According to r²SCAN, triclinic SnHgCu$_{2}$Se$_{2}$Te$_{2}$ (P1) (P1 order with 67% unlike pairs) has a cell length a of 6.026 Å, a b lattice parameter of 6.015 Å, a length of lattice vector c of 7.394 Å, a density of 6.514 g/cm³ and an average distance from each atom to its closest neighbor of 2.514 Å.

According to rev-vdW-DF2, L12 AgCu3 (Pm-3m) has a calculated E$_{g}$ of 0.00 eV.

In the lab, unstrained HgSe (zinc blende, F-43m) shows an electron mass of 0.03 m_e. At the HSE06 level, trigonal HgSe (P3$_{2}$21) (+2.4% uniaxial strain along [1-100]) (remark: doubtful: two programs disagree under PBEsol) shows a CBM effective mass of 0.52 m_e.

According to PBEsol+DMFT, C4H14Br2CoN2O6 (P21/c) (on the lattice of C4H14Cl2CoN2O6) has a largest paramagnetic-state d-shell local moment at long times of 2.856 μB and a maximum equal-time d-shell moment of 2.881 μB.

At the PBEsol level, Rh5Co (P2/m) (spins 120° spiral) shows a maximum atom-resolved spin moment of 1.507 μB and a total energy relative to the calculation initialised with parallel magnetic moments of 6.513 meV per Co atom.

According to LDA, orthorhombic GeS (Pnma) (remark: doubtful: it relaxed to a cell whose proportions differ from the given one's by over 8%) has a CBM effective mass of 0.19 m_e.

At the rVV10 level, triclinic C$_{11}$H$_{24}$Cl$_{6}$Ga$_{2}$Te$_{2}$ (P$\bar{1}$) (at 1 GPa) shows a calculated E$_{g}$ of 3.52 eV.

According to optB88-vdW, monoclinic WCaBa$_{2}$O$_{6}$ (C2/m) has a formation energy per atom of -3.27 eV atom⁻¹.

At the PET-OMat-S (machine-learned potential) level, MgIn2SiSn2 (Ibam) (remark: doubtful: it relaxed to a cell whose proportions differ from the given one's by over 8%) shows a formation energy per atom of 0.10 eV atom⁻¹.

According to HSE06, LaYO3 (P2/c) has a calculated direct gap E$_{g}$,dir of 5.549 eV and a direction-averaged hole mass m$_{h}$ (harmonic mean) of 1.138 m_e.

At the MACE-MPA-0 (machine-learned potential) level, USn (R-3m) (remark: without LO-TO splitting) shows an ω$_{max}$(Γ) of 141 cm-1.

At the optPBE-vdW level, Sc2PSe (Pmmn) (+0.75% biaxial strain in the (001) plane) shows an electronic DOS in a window of about ±0.2 eV centered on the Fermi energy of 0.379 states/eV per atom, an E$_{strain}$ of 1.211 meV atom⁻¹ and a mean in-plane stress (negative in compression) of 1.343 GPa.

According to r²SCAN, monoclinic Zn$_{2}$BaCs$_{2}$Te$_{4}$ (C2/m) has a bulk elastic modulus of 16 GPa.

At the HSE06 level, hexagonal TaTi$_{5}$ (P$\bar{6}$2m) (-1.2% uniaxial strain along [0001]) shows an electronic DOS in a window of about ±0.2 eV centered on the Fermi energy of 0.913 states/eV per atom, an E$_{strain}$ of 1.599 meV atom⁻¹ and a uniaxial tensile stress (negative in compression) of -2.551 GPa.

According to r2SCAN+rVV10, orthorhombic NbTi$_{5}$C$_{2}$As$_{2}$ (Amm2) has a calculated E$_{g}$ of 0.00 eV.

At the r2SCAN+rVV10 level, trigonal Sr$_{2}$TeCl$_{2}$ (P$\bar{3}$m1) (on the lattice of Ca2TeCl2) shows a CBM effective mass of 0.47 m_e.

According to MACE-MPA-0 (machine-learned potential), CGe8Si3 (P3m1) (remark: without LO-TO splitting) has an ω$_{max}$(Γ) of 585 cm-1.

In the lab, unstrained CuPt (L1_1 (rhombohedral, ordered), R-3m) shows a = 2.7, c = 12.9 Å. In the lab, unstrained CuPt (rhombohedral mineral, R-3m) shows a density of 15.63 g/cm³ (calculated from X-ray cell). According to r²SCAN, L11 CuPt (R$\bar{3}$m) (-1% uniaxial strain along [11-20]) has a length of lattice vector c of 12.84 Å, a density of 15.79 g/cm³, an average distance from each atom to its closest neighbor of 2.650 Å, a minimum first-shell coordination distance d$_{min}$ of Cu of 2.650 Å, a longest Cu bond length in the first coordination shell of 2.718 Å and an average transverse strain of 0.311 %.

According to HSE06, Zr5Si2C3 (R-3m) (on the lattice of Zr5Ga2C3) (remark: doubtful) has an electronic DOS in a window of about ±0.2 eV centered on the Fermi energy of 0.243 states/eV per atom.

According to r²SCAN, tetragonal RuMn$_{4}$Nb$_{5}$ (P4/mmm) has an electronic DOS in a window of about ±0.2 eV centered on the Fermi energy of 0.411 states/eV per atom.

According to HSEsol, cubic TaZrK$_{2}$O$_{6}$ (Fm$\bar{3}$m) (+1.5% biaxial strain in the (001) plane) has a volume per atom of 13.6 Å³/atom.

According to r²SCAN, tetragonal Fe$_{2}$Sc$_{4}$O (I4/mmm) (on the lattice of Sc4Ga2O) has a calculated E$_{g}$ of 0.00 eV.

According to HSE06+D3, tetragonal Au$_{2}$MgF$_{12}$ (P$\bar{4}$m2) has a calculated E$_{g}$ of 3.62 eV.

According to PBEsol+SOC, tetragonal MnRb$_{2}$CsO$_{4}$ (I$\bar{4}$) (on the lattice of CsRb2ReO4) has a calculated E$_{g}$ of 1.08 eV.